DFT results

- (001)Ge/GeO2 structure (model no. 2), O atom (bonded to 2 Ge at 1.73 to 1.88 Å with an angle of 138°; 0.0 Å from the defect's centre; 4.4 Å into the amorphous GeO2 from the interface) at an O dangling bond (backed by one Ge) (charge -1; 4.4 Å into the amorphous GeO2 from the interface) in a stack: PBEsol ΔSCF on HSE06 geometries (remark: atoms' shifts narrowly missed their lab check; one small model of the interface) defect-induced shift in the O 1s binding energy of the same atom -1.32 eV, O 1s initial-state shift referenced to the same atom without the defect -0.58 eV, contribution of final-state screening to the oxygen 1s XPS shift compared with the same atom without the defect -0.74 eV
- amorphous In-Ga-Zn oxide (In:Ga:Zn = 3:2:1), O atom (neighbours Ga at 1.88 Å (which has 4 O), Ga at 2.01 Å (5 O), In at 2.13 Å (5 O), In at 2.45 Å (5 O); 3.39 Å from the defect) at an O vacancy (charge 0; the missing O was bonded to 1 In, 1 Ga and 2 Zn; nearest metals In at 1.7 Å, Zn at 1.9 Å, Zn at 2.2 Å, Ga at 2.6 Å and In at 3.6 Å): r²SCAN ΔSCF (remark: not checked against measurements; a learned potential made the glass; includes a lasting rearrangement of the glass) XPS chemical shift ΔEb of the O 1s level relative to its mean in the defect-free film 0.82 eV